First-principles data

optB86b-vdW run on Li2Pd (space group R-3m) finished: net magnetic moment = 0.0 μB/atom